Computed values

At the r2SCAN+rVV10 level, Hf(NO3)4 adsorbed on a full inhibitor layer of (dimethylamino)trimethylsilane (bound by SiMe3(NMe2) → SiC5H14N* + ½ H2; 1.9 per nm²) on bare Ru(0001) (1.57 nm² cell) (remark: it binds more strongly between the inhibitors; the adsorbed precursor is ionized, so this holds only at about one per cell) shows a d(O_mol···H_inh), shortest of 2.35 Å, a z(Hf, precursor) − z(top heavy atom, undisturbed layer) of 2.1 Å and an adsorbate net charge from Bader analysis of -0.55 e.